compound & symmetry & method & formation energy [eV/atom] & measured \\
\hline
TcNiSi$_{2}$ & P2$_{1}$ & DFT-r2SCAN & -0.48 & - \\
Li$_{3}$C$_{2}$I & Cm & DFT-r2SCAN & -0.45 & - \\
ε-FeSi & - & DFT-r2SCAN & -0.28 & formation enthalpy -80.3 kJ/mol (298 K) \\
La$_{3}$CuO$_{5}$ & P2$_{1}$/m & DFT-r2SCAN & -3.13 & - \\